Computed values

ωB97M-V//ωB97X-D3(BJ) predicts that the gas-phase dissociation SnMe3(OPh)⁺ → SnMe2(OPh) + CH3⁺ (remark: not checked against measurements) has an energy of dissociation at 0 K of 5.40 eV. ωB97M-V//ωB97X-D3(BJ) predicts that the gas-phase reaction SnH2Cl2⁻ → SnHCl2 + H⁻ (remark: not checked against measurements) has an energy of dissociation at 0 K of 3.66 eV. ωB97M-V//ωB97X-D3(BJ) predicts that the gas-phase dissociation TaF4(NHtBu)⁺ → TaF4 + NHtBu⁺ (rearranged) (remark: not checked against measurements; the ion is at best metastable) has an energy of dissociation at 0 K of -0.16 eV. ωB97M-V//ωB97X-D3(BJ) gives Al(OAc)2⁺ → Al(OAc)⁺ + OAc (gas phase) (remark: not checked against measurements) an energy of dissociation at 0 K of 6.44 eV. ωB97M-V//ωB97X-D3(BJ) predicts that the gas-phase dissociation Mg(OMe)2⁻ → Mg(OMe)⁻ + OCH3 (remark: not checked against measurements) has an energy of dissociation at 0 K of 3.03 eV. ωB97M-V//ωB97X-D3(BJ) gives the gas-phase dissociation SbH2Me⁺ → SbH2 + CH3⁺ (remark: not checked against measurements) an energy of dissociation at 0 K of 3.44 eV. ωB97M-V//ωB97X-D3(BJ) gives the gas-phase dissociation SiMeEt⁻ → SiMe⁻ + C2H5 (remark: not checked against measurements) an energy of dissociation at 0 K of 2.71 eV. ωB97M-V//ωB97X-D3(BJ) gives the gas-phase dissociation Fe(CO)4(CNMe)⁻ (in loosely held pieces) → Fe(CO)4 + CNMe⁻ (as loosely held pieces) (CNMe: methyl isocyanide) (remark: not checked against measurements; far from the other functionals; the double hybrid and the other functionals disagree; a ground state's spin is unsure) an energy of dissociation at 0 K of 2.58 eV. ωB97M-V//ωB97X-D3(BJ) gives the gas-phase dissociation SiMe(OEt)⁺ → SiMe + OEt⁺ (rearranged) (remark: not checked against measurements) an energy of dissociation at 0 K of 3.16 eV. ωB97M-V//ωB97X-D3(BJ) predicts that anion dissociation (MoSF3⁻ → MoSF2⁻ + F, gas phase) (remark: not checked against measurements) has an energy of dissociation at 0 K of 5.06 eV. ωB97M-V//ωB97X-D3(BJ) predicts that the gas-phase dissociation CHCl2I⁺ → CHClI⁺ + Cl (remark: not checked against measurements) has an energy of dissociation at 0 K of 1.41 eV. ωB97M-V//ωB97X-D3(BJ) gives the gas-phase dissociation SbClBr2⁻ → SbClBr + Br⁻ (remark: not checked against measurements) an energy of dissociation at 0 K of 1.45 eV.